DFT results

According to scalar-relativistic r²SCAN, an isolated neutral He–Zn atom pair (lowest electronic state found, spin-unrestricted) has a net number of unpaired spins (0.05 Å apart) of 2, a net number of unpaired spins (0.07 Å apart) of 2, a net number of unpaired spins (0.1 Å apart) of 2, a net number of unpaired spins (0.125 Å apart) of 2, a net number of unpaired spins (0.15 Å apart) of 2 and a net number of unpaired spins (0.2 Å apart) of 2.
According to r²SCAN+rVV10, the etch step (*O)2SiF2 + HF(g) + HF(g) → (*O)SiF3 + *OH + HF(g) (HF breaking the Si-O back bond, with a second HF as the proton's relay) on a-SiO2 (4.1 F/nm²) (at the Si that starts bonded to F at 1.56, F at 1.58, O at 1.60 and O at 1.61 Å, whose 1.61 Å bond breaks, 1.45 nm² cell) (remark: this method missed its lab check on barriers; one patch of a glass that a learned potential made; one site of one small amorphous model; the surface is metastable, as it has a lower form) has a transition-state energy (relative to the separated reactants) of -0.14 eV and a reverse barrier (from the adsorbed products) of 0.76 eV.
At the r²SCAN+rVV10 level, one Y atom on unsupported 1T-PtSe2 monolayer with one missing Pt atom (remark: this method missed its lab check; the atom pulls one of the sheet's from its place; a much deeper state that heals the lattice may be missing; a lower state that displaces an atom of the sheet isn't counted) shows a binding energy (at its deepest site, against the free atom, positive if bound) of 9.32 eV, an energy relative to bulk Y (at its deepest site) of -4.99 eV and an energy relative to an adatom on the pristine sheet (at its deepest site) of -4.74 eV.
At the transition-state theory on rev-vdW-DF2//r²SCAN+rVV10 level, octylphosphonic acid adsorbed on bare W(110) (1.48 nm² cell, gas at 10 Pa) (remark: this method missed its lab check on desorption; crowded by its periodic images) shows a log10 of the equilibrium fractional coverage by the intact molecule, ignoring reactions (250 °C) of 0.0.
At the PBEsol (partly with r²SCAN force constants) + T-matrix and Boltzmann transport level, a C dopant on a Si site (C_Si) in β-N4Si3 (neutral, 1e20 defects/cm³, 300 K, relaxation-time approximation) (remark: the same calculation in r2SCAN missed its lab check; this method makes the pure crystal's conductivity far too high) shows a phonon frequency (below which 50% of the heat is carried) of 4.2 THz and a phonon mean free path (below which 50% of the heat is carried) of 250 nm.
At the LDA level, Zn and Sn co-doped wurtzite GaN (16.7% and 16.7% of cation sites, respectively) (stress-free, one quasi-random Ga32Zn8Sn8N48 cell, single domain) (remark: not checked against measurements; the gap is narrow, which makes responses unsure) shows an elastic constant C11 of 318 GPa, an elastic constant C12 of 131 GPa, an elastic constant C13 of 100 GPa, an elastic constant C33 of 349 GPa and an elastic constant C44 of 80 GPa.
According to harmonic transition-state theory on RPBE//rev-vdW-DF2, the formation of TiBr3* and HBr* from TiBr4* and H* on the Si-terminated (021) surface of C49-TiSi2 (lattice constants a < c < b) (remark: the surface itself rearranges; probably too high; only an estimate, as no saddle converged) has a log10 of the backward rate constant in s⁻¹ (300 °C, per site at unit coverages) of 13.1.
According to r²SCAN, an In atom (bonded to 5 O; 3.75 Å from the defect) at an O vacancy holding one H (charge +1; as H on metal; the missing O was bonded to 2 In and 2 Ga; nearest metals In at 2.2 Å, Ga at 2.4 Å, Ga at 2.4 Å, In at 2.8 Å and Ga at 3.4 Å) in amorphous In-Ga-O with In:Ga = 1:1 (remark: such values missed their lab check, which had only other elements; a learned potential made the glass; the sign means little, as η is near 1) has a quadrupole coupling C_Q of ¹¹⁵In of -272 MHz and a field-gradient asymmetry η of 0.90.
According to HSE, an O–vacancy defect pair (O_N–V_Ga) in GaN (charge 0, spin 1, about Cs symmetry, nucleus: Ga with 4 N at 1.87 to 1.99 Å, 3.3 Å from the atom with the most spin, mean of 2 alike) (remark: the ground state is unsure; the isotropic part lacks core polarization) has an isotropic ⁶⁹Ga hyperfine coupling a of -9.15 MHz and an axial ⁶⁹Ga hyperfine coupling b (A∥ = a + 2b) of -0.23 MHz.
At the r²SCAN + Boltzmann transport with a constant relaxation time level, PtSnSr (space group Pnma) (r2SCAN structure, axes b < a < c) (remark: this method missed its lab check on Hall coefficients for a constant mean free path; the mean Hall coefficient's sign depends on the scattering that is assumed) shows an ordinary weak-field Hall coefficient at 295 K (negative if electron-like) (field along a) of 5.70 ×10⁻¹⁰ m³/C, an ordinary weak-field Hall coefficient at 295 K (negative if electron-like) (field along b) of -1.94 ×10⁻¹⁰ m³/C, an ordinary weak-field Hall coefficient at 295 K (negative if electron-like) (field along c) of 3.09 ×10⁻¹⁰ m³/C and an ordinary weak-field Hall coefficient at 295 K (negative if electron-like) (averaged over directions) of 2.28 ×10⁻¹⁰ m³/C.
At the rev-vdW-DF2//r²SCAN+rVV10 level, the reaction HfCp2Cl2 → Hf(C5H5)2Cl* + Cl* (HfCp2Cl2 = dichlorobis(cyclopentadienyl)hafnium) on Cu(111) (clean surface) (0.88 nm² cell) (remark: not checked against measurements) shows a reaction energy (from the separated reactants to the adsorbed products) of -0.37 eV.
According to PBE0-D3(BJ), gaseous TePhCl has a Te-C distance (centre to ligand) of 2.098 Å, a Te-Cl distance (centre to ligand) of 2.347 Å, an intrinsic atomic orbital charge on the central Te of 0.45 e and a Bader charge on the central Te of 0.69 e.
At the PBEsol on r²SCAN+rVV10 geometries level, a shorted capacitor of wurtzite Al0.67Sc0.33N (0001) between Ti-ended TiN(111) electrodes (8 cation planes thick, ordered alloy with zigzag chains of the rarer cation, rock-salt TiN strained to fit the film, single domain, with 1/3 N added for each outermost cation at its top interface) (remark: not checked against measurements; the electrode is strained by up to 5.6%; an interface reacted; carriers spilled into the film in r2SCAN+rVV10, so barriers and fields reflect a pinned band edge, not the interface) shows a difference between the polarities in the two interfaces' mean electron barrier (polarized up minus down) of 0.34 eV.
According to ωB97M-V/SMD//B3LYP-D4, TS1 for Hf-O cleavage of Hf(OH)3-OHf(OH)3 (HfO2 cluster model) by aqueous F⁻ (1 further explicit water, etchant at 1 mol/L, a path on which the metal first binds the new group; at this point: Hf-F forms) has a Hf-O Wiberg bond order (bond to the leaving group) of 0.93, an intrinsic atomic orbital charge on the central Hf of 1.82 e, an intrinsic atomic orbital charge on the leaving O of -0.87 e and a Hf-F Wiberg bond order (forming bond) of 0.06.
At the HSE level, a Si–O defect pair (Si_Hf–O_i) in monoclinic HfO2 (space group P21/c) (charge -1, spin 1/2, about C1 symmetry, nucleus: O with 1 O at 1.98 Å and 3 Hf at 2.14 to 2.16 Å, with the most spin) (remark: this charge is never the stable one) shows a principal ¹⁷O hyperfine value (smallest in size) of 13.6 MHz, a principal ¹⁷O hyperfine value (middle in size) of 14.4 MHz, a principal ¹⁷O hyperfine value (largest in size) of -219 MHz and a core-polarization part of the isotropic ¹⁷O hyperfine coupling of 66.9 MHz.
According to r²SCAN-D4//ωB97X-D3(BJ), the gas-phase ion-pair formation e⁻ + MoOCl(NMe2) → MoCl(NMe2)⁺ + O⁻ + e⁻ (remark: not checked against measurements; a ground state's spin is unsure) has a thermochemical threshold energy at 0 K of 11.94 eV.
At the ωB97M-V//ωB97X-D3(BJ) level, the gas-phase dissociative ionization e⁻ + NiCl2(NCMe) → NiCl(NCMe)⁺ + Cl + 2 e⁻ (NCMe: acetonitrile) (remark: not checked against measurements) shows a thermochemical threshold energy at 0 K of 10.67 eV.
According to TASK, an N vacancy near the interface of Si3N4 on the polar faces of GaN (3.4 Å into the amorphous Si3N4 from interface 1, the Ga face, (0001), of GaN against Si3N4, at a site bonded to 3 Si) (remark: one site in one model; the same calculation in HSE06 missed its lab check) has an effective correlation energy U (charge 0) of 0.48 eV.
At the harmonic transition-state theory on rev-vdW-DF2 level, the reaction Ti(Cp)* → Ti(cyclo[CCHCHCHCH])* + H* on Al-terminated γ-TiAl(110) (remark: this method missed its lab check on barriers) shows a log10 of the forward rate constant in s⁻¹ (200 °C) of -3.5, a log10 of the forward rate constant in s⁻¹ (300 °C) of -0.7, a log10 of the forward rate constant in s⁻¹ (400 °C) of 1.2 and a log10 of the backward rate constant in s⁻¹ (300 °C, per site at unit coverages) of 1.5.
At the a collision-limit estimate on PBE0-D3(BJ) level, the gas-phase reaction Zr(SiMe3)4 → Zr(SiMe3)3 + SiMe3 (remark: not checked against measurements) shows a log10 of an upper bound on the high-pressure rate constant in s⁻¹ (200 °C) of -6.0, a log10 of an upper bound on the high-pressure rate constant in s⁻¹ (300 °C) of -1.4 and a log10 of an upper bound on the high-pressure rate constant in s⁻¹ (400 °C) of 1.8.
According to LC-ωPBE-D3(BJ)/SMD//B3LYP-D4 with no outer waters and a literature proton hydration energy, the aqueous half-reaction [MoCl(OH)3(H2O)2] + e⁻ ⇌ [MoCl(OH)3(H2O)2]⁻ (remark: the same calculation in ωB97M-V/SMD missed its lab check; the method's mean absolute error on like measurements is 0.44 V; a structure keeps a stray imaginary mode) has a standard reduction potential vs SHE of -0.87 V.
According to HSE06 on r²SCAN geometries, an ordered alloy with germanium at a site fraction x = 1/16 on the silicon sublattice of Si (space group Fd-3m) (neutral Si15Ge cell of symmetry F-43m, in tension along [111], other stresses relaxed) (remark: on a coarse k-mesh that may miss the band edges) has a band gap (from the highest filled to the lowest empty level, so zero if the guest adds carriers, at r2SCAN's highest stress) of 0.00 eV.
At the ωB97X-D3(BJ) level, gaseous NbBr4⁻ (triplet, anion of: niobium tetrabromide) shows a zero-point energy of 0.082 eV, a lowest harmonic wavenumber of 41 cm-1 and a highest harmonic wavenumber of 282 cm-1.
According to PBE0-D3(BJ)//ωB97X-D3(BJ), the gas-phase dissociation BCl2(OH) → BCl(OH) + Cl (remark: not checked against measurements) has a bond dissociation energy at 0 K of 5.07 eV.
According to PBEsol ΔSCF on HSE06 geometries, the mean line of the regular O atoms inside the amorphous HfO2 in a stack of HfO2/In-terminated InP(001) (remark: one small model of the interface) has a core-level O 1s binding energy (from the valence band maximum of InP, calibrated to one measured line) of 529.64 eV.
According to r²SCAN ΔSCF on HSE06 geometries, a Hf atom (bonded to 6 O at 1.95 to 2.39 Å and 1 H at 1.97 Å; bonded to the added H; 1.4 Å into the orthorhombic Hf0.5Zr0.5O2 from the interface) at interstitial H (charge -1; 1.1 Å into the orthorhombic Hf0.5Zr0.5O2 from the interface) in a stack of orthorhombic Hf0.5Zr0.5O2(100) film on an amorphous SiO2 substrate (remark: atoms' shifts narrowly missed their lab check; one small model of the interface; the alloy is an ordered stand-in; the frozen core made Hf's shifts 21% too large in test molecules) has a core-level Hf 4f binding-energy shift (relative to the mean line inside the orthorhombic Hf0.5Zr0.5O2 without the defect) of -0.46 eV.
According to HISS, a threefold-coordinated As with a dangling bond, bonded to one As, one Ga and one In, near the interface of Al2O3 on the As-terminated In0.5Ga0.5As(001) surface (1.3 Å into the In0.5Ga0.5As from interface 1, the upper As-terminated (001) face of In0.5Ga0.5As against Al2O3, total charge 0, reaction: As-H + H2O → As-OH + H2) (remark: one path at one site in one model; an end point may not be fully relaxed; more than one step, with one saddle converged; not checked against measurements) has an energy of the transition state relative to the neutral passivated site alone and H2O in the gas of 1.58 eV.
At the ωB97M-V//ωB97X-D3(BJ) level, the gas-phase dissociation SnMeF3 → SnMeF2 + F (remark: not checked against measurements) shows a bond dissociation energy at 0 K of 4.86 eV.
At the ωB97M-V//ωB97X-D3(BJ) level, the gas-phase dissociative ionization e⁻ + Ga(C5Me5)Me → GaMe⁺ + C5Me5 + 2 e⁻ (remark: not checked against measurements) shows a thermochemical threshold energy at 0 K of 8.83 eV.
According to harmonic transition-state theory on optB88-vdW//rev-vdW-DF2, CH3C(O)CHC(CH2)O* dissociation to CH2C(O)CHC(CH2)O* + H* at the (111) surface of platinum (remark: the same calculation in rev-vdW-DF2 missed its lab check on barriers) has a log10 of the forward rate constant in s⁻¹ (200 °C) of 3.7, a log10 of the forward rate constant in s⁻¹ (300 °C) of 5.2, a log10 of the forward rate constant in s⁻¹ (400 °C) of 6.2 and a log10 of the backward rate constant in s⁻¹ (300 °C, per site at unit coverages) of 5.3.
According to HSE, a N dopant on an O site (N_O) in GaInO4Zn (space group P2/m) (Ga and Zn ordered in rows, charge +1, spin 1, on the O site with 2 Ga and 2 Zn at a mean 1.99 Å, about Cs symmetry, nucleus: O with 2 Ga at 1.88 to 1.94 Å and 1 Zn at 2.05 Å, 2.83 Å from the atom with the most spin, mean of 2 alike) (remark: this charge is never the stable one; the sign means little, as η is near 1) has a quadrupole coupling eQVzz/h of ¹⁷O of 3.58 MHz and a field-gradient asymmetry η of 0.90.
According to RPBE, the θ-CuAl2 (101)[010] symmetric tilt grain boundary with Mo replacing Cu (1.08 solute atoms per nm²) (remark: not checked against measurements; a lower structure of the clean boundary exists; the functionals disagree on the sign) has a segregation energy from the same sort of site in bulk CuAl2 (negative if bound) (most stable site) of -0.01 eV.